| Compound | Space group | System | Functional | Result |
|---|---|---|---|---|
| GeSb2S4 | - | atomically thin sheet, cell parameters taken from GeSb2Se4 | rev-vdW-DF2 | average nearest-neighbor distance ⟨dNN⟩ 2.691 Å; distance between the outermost atomic planes 9.648 Å; S-site bond distance averaged over the first neighbor shell 2.760 Å |
| ordered Zr0.5Hf0.5O2 | #11 | cell parameters taken from ZrTiO4 | PBEsol | average nearest-neighbor distance ⟨dNN⟩ 2.001 Å; Hf-site bond length averaged over the 5 nearest neighbours 2.044 Å |